Computed values

At the GGA-PBE level, Sb3AlAs4 (space group Pmm2) shows a lowest ω_opt(Γ) (< 0 if imaginary) of 45.99 1/cm.
According to GGA-PBEsol, L10 ZnPd (space group P4/mmm) (+0.8% axial strain in the [001] direction) has a lowest ω_opt(Γ) (< 0 if imaginary) of 176.6 1/cm.
According to GGA-PBE, Zr4HfO10 (space group I4/m) (+0.5% (100) biaxial strain) has a lowest ω_opt(Γ) (< 0 if imaginary) of 95.34 1/cm.
At the GGA-PBEsol level, Al5C3N (space group P63/mmc) shows a lowest ω_opt(Γ) (< 0 if imaginary) of 86.83 1/cm, an average high-frequency dielectric constant of 7.260, a mean long-wavelength refractive index of 2.695 and an extraordinary minus ordinary refractive index of 0.159.
At the MACE-MPA-0 (machine-learned potential) level, CuZn2O3 (space group I-4m2) shows a lowest ω_opt(Γ) (< 0 if imaginary) of 87.26 1/cm.
At the MACE-MPA-0 (machine-learned potential) level, Co5Fe3 (space group Pmm2) shows a lowest ω_opt(Γ) (< 0 if imaginary) of 74.45 1/cm.
At the GGA-PBEsol level, ZrHf3Se8 (space group P-42m) shows a lowest ω_opt(Γ) (< 0 if imaginary) of -28.83 1/cm.
According to PBEsol+D3(BJ), antifluorite Li2Te has a lowest ω_opt(Γ) (< 0 if imaginary) of 287.4 1/cm.